Simulation summary

- NiAgCu2 (No. 156): DFT-r2SCAN a 2.633 angstrom, unit-cell parameter c 8.491 angstrom, crystal density 9.562 g cm⁻³, mean nearest-neighbour distance 2.523 angstrom, mean interatomic distance between nickel and its 12 nearest neighbouring atoms 2.612 angstrom
- orthorhombic PtSi (Pnma), (001) surface, 12.0 Å film: DFT (LDA) mean density of states in a window of roughly ±0.2 eV centred on E_F 0.306 states/eV per atom
- Ga2S2Se (No. 9): DFT-PBEsol atomic volume 22 Å3/atom
- ordered AlAs0.75P0.25 (No. 215): DFT-PBEsol orientationally averaged effective hole mass (harmonic average) 0.257 m_0, isotropic shear modulus μ (Hill approximation) 40.97 GPa, isotropic Young's modulus in the Voigt–Reuss–Hill (VRH) scheme 104.2 GPa, highest Γ-point phonon frequency of the simulation cell 394.9 cm^-1, energy relative to the composition-weighted average of AlAs and AlP in their F-43m forms 5.049 meV atom⁻¹, Voigt-Reuss-Hill Poisson ratio ν_VRH 0.271
- ordered W0.5Mo0.5N (No. 194), neutral molybdenum monovacancy (VMo), 32-atom supercell: DFT-PBE mean density of states in a window of roughly ±0.4 eV centred on E_F 0.373 states/eV per atom
- K3MgCd2F9 (P-3m1): DFT-PBEsol electron effective mass m* 0.50 m_0
- PdCo2(10-10) surface (No. 164), thickness t = 6.8 Å: DFT-PBE net magnetic moment μ 1.3 μB/atom
- SrNiO2(001) surface (No. 63), thickness t = 3.7 Å: DFT-PBEsol mean density of states in a window of roughly ±0.2 eV centred on E_F 0.742 states/eV per atom, spin polarization P close to the Fermi level -95.29 %, largest atomic spin magnetic moment 0.700 μB
- BiSbTe3, nanosheet, +3% in-plane biaxial strain: DFT (LDA) electron affinity χ 5.0 eV
- MoVS4 (P-6m2), neutral S vacancy (next to 3 Mo), 24-atom cell: DFT (LDA) mean density of states in a window of roughly ±0.4 eV centred on E_F 0.481 states/eV per atom, cell spin magnetic moment 0.004 μB, largest atomic spin magnetic moment 0.001 μB
- In5Ga3P4Sb4 (No. 6): DFT-PBE (remark: doubtful: it includes the strain energy of another functional's geometry) energy relative to the composition-weighted average of In2PSb and Ga2PSb in their R3m forms 4.862 meV atom⁻¹
- HfTiW4 (F-43m), Nb substituting for W, 25% Nb: RPBE mean density of states in a window of roughly ±0.4 eV centred on E_F 0.653 states/eV per atom
- HgGeSe2 (Pmn21), (100) surface, 5.9 Å film: DFT-PBE electron work function 5.4 eV
- bismuth pentafluoride (No. 87): DFT-PBEsol computed largest gap near E_F 3.549 eV, computed energy gap between occupied and unoccupied states 2.002 eV
- ordered Ge0.125Si0.875(010) surface (No. 35), H-capped slab of thickness 19.0 Å: DFT (LDA) ionization energy 4.5 eV
- HfTiBN (No. 160), carbon atom occupying a nitrogen lattice site (CN), x_C = 14.3%: DFT-PBEsol a 3.161 angstrom, unit-cell parameter c 15.84 angstrom, mean dopant–neighbour distance over the 6 closest atoms 2.226 angstrom, ΔV_atom/V_atom 0.444 %
- SnGeSe2 (Pmc21), sheet, 3 layers: DFT (LDA) (remark: doubtful) electron affinity χ 4.4 eV
- PtPd2(001) surface (No. 139), thickness t = 5.9 Å: DFT-PBEsol mean density of states in a window of roughly ±0.2 eV centred on E_F 2.261 states/eV per atom
- Au4Cu (No. 12): PET-OMAD-S (machine-learned potential) heat of formation 0.0 eV atom⁻¹
- Ni3P2Cl2 (C2/m), (010) surface, 6.3 Å film: PET-OMat-S (machine-learned potential) surface energy σ 0.4 J/m2
- ZrTiO4 (C2/m), (100) surface, 18.2 Å film: DFT (LDA) electron affinity χ 4.7 eV
- Ga3NAs2 (Imm2), (100) surface, 3.8 Å film: DFT-PBE ionization energy 5.4 eV
- L1₀-ordered AgAu(101) surface, thickness t = 9.6 Å: DFT-PBE surface energy σ 0.8 J/m2
- GaAl2N3 (No. 146), tin atom occupying a gallium lattice site (SnGa) (site 1 of 2), site fraction 1/8: DFT-PBE (remark: doubtful) cell spin magnetic moment 0.480 μB, largest atomic spin magnetic moment 0.087 μB